{"compound": "AgCaSI", "space_group": "R3̄m", "method": "SCAN", "directionally averaged hole effective mass (harmonic mean) [m_0]": 1.275}
{"compound": "MnP-type zirconium monotelluride", "method": "DFT-PBEsol", "lowest q = 0 optical phonon frequency ν_opt (minus sign if imaginary) [cm⁻¹]": 76.42}